DFT results

[DFT (PBE)] KMnCr2Te3 (Pm, #6): heat of formation = -0.4 eV per atom
[DFT (PBE)] Lu3S4 (I-43d, #220): heat of formation = -1.8 eV per atom
[DFT (r2SCAN)] RbPdAuCl4 (P2/c, #13): heat of formation = -1.0 eV per atom
[r²SCAN+rVV10] NaSiO(OH)3 (R3, #146): heat of formation = -1.9 eV per atom
[r²SCAN+U] Mg2MnO3 (P-3m1, #164): heat of formation = -2.7 eV per atom
[DFT (PBE)] ThCr2Si2-type BaRu2As2: heat of formation = -0.7 eV per atom
[DFT (r2SCAN)] Fe3CrO6 (R3, #146): heat of formation = -1.9 eV per atom
[r²SCAN+rVV10] ordered Ba0.5Ca0.5Cl2 (P21/c, #14): heat of formation = -2.9 eV per atom
[DFT (r2SCAN)] Cs3Cu3P2 (R-3m, #166): heat of formation = -0.4 eV per atom
[DFT (PBE)] SmLuO3 (Cm, #8): heat of formation = -3.4 eV per atom
[r²SCAN+rVV10] K4Sr2SnAs4 (P63cm): heat of formation = -0.9 eV per atom
[rev-vdW-DF2] SnP2Se2S4 (P1, #1): heat of formation = -0.2 eV per atom
[r²SCAN+rVV10] Tl2HgO2 (C2/m, #12): heat of formation = -0.6 eV per atom
[r²SCAN+rVV10] Cs2ZnOs(CN)6 (Fm-3m, #225): heat of formation = -0.3 eV per atom
[DFT (r2SCAN)] Li5CuO4 (C2/m, #12): heat of formation = -1.7 eV per atom
[DFT (r2SCAN)] Nb6IrPt (Pm-3, #200): heat of formation = -0.5 eV per atom
[r²SCAN+U] VMoF5 (C2/c, #15): heat of formation = -2.8 eV per atom
[DFT (PBEsol)] KY(SO4)2 (C2, #5): heat of formation = -2.2 eV per atom
[DFT (r2SCAN)] LaNi2In (Pmma, #51): heat of formation = -0.4 eV per atom
[r²SCAN+rVV10] Ba4LaSbTe4 (R3m): heat of formation = -2.0 eV per atom
[DFT (r2SCAN)] Pd6CdAl (P4/mmm, #123): heat of formation = -0.5 eV per atom
[DFT (r2SCAN)] La2Ni2In (Cmmm, #65): heat of formation = -0.5 eV per atom
[r²SCAN+U] BaNi2F6 (Fm-3m, #225): heat of formation = -2.9 eV per atom
[DFT (PBE)] BaEuO2 (Fd-3m, #227): heat of formation = -2.6 eV per atom